First-principles data

Within rev-vdW-DF2, iPrCpH adsorbed on bare Cu(111) (adsorbed without dissociation, 1.14/nm²) is found to have a shortest C(adsorbate)-Cu(surface) bond length of 2.32 Å.